{"compound": "ZrMg3", "space_group": "Pm-3m", "method": "PET-OMat-S (machine-learned potential)", "min. optical phonon freq. at Γ (imag. as negative) [1/cm]": 178.3}
{"compound": "Sn3Si2GeSe12", "space_group": "P2", "system": "pressurized to 2.5 GPa", "method": "GGA-PBE", "min. optical phonon freq. at Γ (imag. as negative) [1/cm]": -35.66}